First-principles data

Crystal; Space group; Functional; Result
hexagonal FePdNi₆ intermetallic; No. 187; BEEF-vdW; "density of states within about 0.4 eV of the Fermi level 1.211 states/eV per atom; spin polarisation near the Fermi level -66.49 %; largest spin moment on one atom 2.886 μB"
triclinic B₂K₂Se₇; No. 2; HISS; "calculated widest gap near the Fermi level 3.202 eV; calculated gap between filled and empty levels 3.202 eV"